DFT results

| Crystal | Case | Functional | Remark | Stable charge with the Fermi level at the VBM of orthorhombic Hf0.5Zr0.5O2 [e] | Stable charge with the Fermi level at the CBM of orthorhombic Hf0.5Zr0.5O2 [e] |
|---|---|---|---|---|---|
| an O vacancy near the interface of orthorhombic Hf0.5Zr0.5O2(100) on amorphous SiO2 | 3.0 Å into the orthorhombic Hf0.5Zr0.5O2 from interface 2, at a site bonded to 2 Hf + 1 Zr | r2SCAN | one site in one model; shallow levels aren't counted | 2 | 0.00 |